Calculated properties

Au7Sn2C (P-3) was studied in r²SCAN, where its formation enthalpy equals 0.24 eV atom⁻¹.
Measurements on V2O4 (P21/c) find a formation enthalpy of -342 kcal/mol (298 K). B-phase VO2 was studied in r2SCAN+U, where its formation enthalpy equals -2.46 eV atom⁻¹.
Within PET-MAD, harmonic, on a structure that the potential relaxed and DFT didn't, NiB8 (P-1) is found to have a MLIP-predicted lowest ω_opt(Γ) (< 0 if imaginary) of 45 cm⁻¹, a maximum phonon frequency at Γ from a machine-learned interatomic potential (no NAC) of 996 cm⁻¹, a phonon ω_min over cell-doubling q (ML potential, < 0 if imaginary) of -107 cm⁻¹, a frequency of the most unstable phonon mode with a machine-learned interatomic potential (negative, or 0 if all modes are stable) of -107 cm⁻¹ and a maximum phonon frequency (machine-learning potential) of 1016 cm⁻¹.
Within derived from the RPA on the spins' coupling (on r2SCAN+U's orbitals), Ga2Mo4O9 (P-3c1) is found to have a ΔE_RPA = E(FM) − E(lowest antiparallel order) of 475 meV per magnetic atom.
Within r2SCAN+U, CuScO3 (R3c) is found to have a formation enthalpy of -2.17 eV atom⁻¹.
In experiments on LaAl2 (cubic, Fd-3m), the formation enthalpy is -151 kJ/mol (298 K). Within r²SCAN, LaAl2 (I41/amd) is found to have a formation enthalpy of -0.51 eV atom⁻¹.
BaGe(BO3)2 (R-3c) was studied in r2SCAN+rVV10, where its formation enthalpy equals -2.63 eV atom⁻¹.
CdTh5Te4 (P4/mmm) was studied in r2SCAN+rVV10, where its formation enthalpy equals -0.99 eV atom⁻¹.
Within r²SCAN, PtGaSi2 (P-3m1) is found to have a theoretical density of 8.00 g/cm^3, a formation energy with respect to competing phases of 135 meV/atom, an E_coh of 4.76 eV atom⁻¹ and a D(EF) of 0.27 per eV per atom.
Within r2SCAN+rVV10, Bi2MnSnS6 (P21) is found to have a formation enthalpy of -0.56 eV atom⁻¹.
YCu5S4 (P-31m) was studied in r2SCAN+rVV10, where its theoretical density equals 5.35 g/cm^3, its formation energy with respect to competing phases equals 30 meV/atom and its E_coh equals 4.49 eV atom⁻¹.
Within HSE06, ThVO4 (I41/amd) is found to have a largest atom-resolved magnetic moment of 0.72 Bohr magnetons, a magnetic polarization J of 0.00 T and a magnetic energy difference ΔE = E_other − EFM (lowest-energy other order) of -3 meV per magnetic atom.
FeInO3 (Pnma) was studied in HSE06, where its theoretical energy gap equals 2.99 eV.
Within r2SCAN+rVV10, Bi4O5S (P-1) is found to have a theoretical density of 8.60 g/cm^3, a formation energy with respect to competing phases of 59 meV/atom and an E_coh of 3.92 eV atom⁻¹.
Y7B (Amm2) was studied in r²SCAN, where its theoretical density equals 4.41 g/cm^3, its formation energy with respect to competing phases equals 17 meV/atom, its E_coh equals 4.48 eV atom⁻¹ and its D(EF) equals 0.75 per eV per atom.
MnFeSi5 (P21/m) was studied in r²SCAN, where its atomic volume equals 13.1 Å³ per atom.